Computed values

formula; theory; remark; thermodynamic threshold (T = 0 K) [eV]
gas-phase dissociative ionization e⁻ + GaF3(NHMe2) → GaF2(NHMe2)⁺ + F + 2 e⁻; r2SCAN-D4//ωB97X-D3(BJ); not checked against measurements; 12.50
gas-phase dissociative ionization e⁻ + InF3(OMe2) → InF2(OMe2) + F⁺ + 2 e⁻; ωB97M-V//ωB97X-D3(BJ); not checked against measurements; 22.15